First-principles data

Compound, Symmetry, System, experimental value, Method, Remark, Result
rhombohedral NaMgP, "R3̄m, no. 166", -, -, DFT-r2SCAN, -, direction-averaged lattice contribution to the thermal conductivity at 300 K 6.678 W m⁻¹ K⁻¹; κ_L perpendicular to c at 300 K 7.623 W m⁻¹ K⁻¹; c-axis κ_lat at 300 K 4.788 W m⁻¹ K⁻¹; average lattice thermal conductivity of the isotopically pure crystal at 300 K 6.738 W m⁻¹ K⁻¹
tetragonal KMg₄SbBi₂, "P4/mmm, no. 123", -, -, DFT-HSE06, -, theoretical electronic band gap 1.16 eV
Ga2PAs, C2/m, -, "GaP0.5As0.5 (alloy, F-43m): smallest direct gap 2.04 eV (polycrystal, 1e+17 carriers per cm³, 300 K, electroreflectance)", TPSSh, -, theoretical E_g^dir 1.283 eV
YPd, Cmcm, -, "YPd (phase not stated): formation enthalpy -190 kJ/mol (298 K, high temperature calorimetry)", DFT-PBEsol, -, formation energy -0.89 eV/atom
tetragonal Co₂HfSi₂, "I4/mmm, no. 139", (100)-plane biaxial strain: +1.5%, -, DFT-HSE06, -, theoretical electronic band gap 0.00 eV
tetragonal YSc₂InN₄, "I4̄m2, no. 119", (001)-plane biaxial strain: -2.4%, -, optB88-vdW, -, theoretical E_g^dir 0.731 eV
orthorhombic TaMo₅, "Cmmm, no. 65", -, -, TPSS, -, DOS near E_F (about ±0.2 eV) 0.514 states/eV per atom
tetragonal YCuZnAl₂, "I4mm, no. 107", -, -, PET-MAD-S 1.6 (machine-learned potential), -, minimum optical phonon frequency ω_min at the Γ point (imaginary modes negative) 113.5 cm⁻¹
tetragonal Ir₃Ga₂Al, "P4/mmm, no. 123", -, -, MACE-MPA-0 (machine-learned potential), -, Voigt–Reuss–Hill shear modulus 67.16 GPa; Hill-averaged Young's modulus 185.0 GPa; elastic stiffness coefficient c11 308.2 GPa; elastic stiffness coefficient c12 223.4 GPa; elastic stiffness coefficient c13 222.5 GPa; elastic stiffness coefficient c33 304.4 GPa
tetragonal Ir₃Pb₂Al, "P4/mmm, no. 123", -, -, DFT-r2SCAN, -, V/N 17.2 Å³ per atom
monoclinic Cu₅Sn, "C2/m, no. 12", using the Pt₅Sn cell parameters, "unstrained Cu5Sn (phase not stated): band gap 0 eV (metallic, no gap)", DFT-HSE06, -, theoretical electronic band gap 0.00 eV
cubic YAu₂Tl, "Fm3̄m, no. 225", -, -, PET-OMat-S (machine-learned potential), -, formation energy -0.54 eV/atom
tetragonal ZrTiAgIn, "P4mm, no. 99", -, -, DFT (LDA), doubtful: it includes the strain energy of another functional's geometry, formation energy -0.19 eV/atom
SnSi4C5, I-4m2, -, -, PET-OMAD-S (machine-learned potential), -, bulk modulus B_0 196 GPa
CsCl-type CoHf, -, -, -, DFT-PBEsol, -, magnetization M 0.29 Bohr magnetons per atom
rhombohedral Sc₂SeTe, "R3̄m, no. 166", -, -, PET-OMat-S (machine-learned potential), -, elastic stiffness coefficient c44 50.39 GPa; Poisson's ratio from the Hill-averaged bulk and shear moduli 0.296; v_L (polycrystal) 4.622 km/s; transverse wave speed c_T in a polycrystalline solid 2.489 km/s; Debye temperature derived from elastic moduli 290.6 K
monoclinic KRbLaYTe₄, "P2/m, no. 10", -, -, DFT-r2SCAN, -, V/N 38.7 Å³ per atom
monoclinic YHSeS, "Pm, no. 6", -, -, r²SCAN+rVV10, -, V/N 22.8 Å³ per atom
rhombohedral Ti₂Se₃, "R3̄c, no. 167", -, -, GFN1-xTB (tight binding), -, V/N 20.1 Å³ per atom
half-Heusler NbIrSn, -, -, -, DFT-PBEsol, doubtful, hole eff. mass (directional harmonic avg.) 0.377 m₀
tetragonal Zn₄OTeS₂, "P4̄2m, no. 111", -, -, DFT-r2SCAN, doubtful, hole eff. mass (directional harmonic avg.) 0.260 m₀
monoclinic Mg₂ZnO₃, "Cc, no. 9", -, -, PET-OMat-S (machine-learned potential), -, V/N 12.3 Å³ per atom
Ti2SiSn, I-4m2, -, -, DFT-PBEsol, without LO-TO splitting, maximum zone-center phonon frequency (no LO-TO splitting) 304 cm⁻¹
BaRh3B2, P6/mmm, +1% biaxial strain in the (0001) plane, -, DFT-HSE06, without LO-TO splitting, maximum zone-center phonon frequency (no LO-TO splitting) 559 cm⁻¹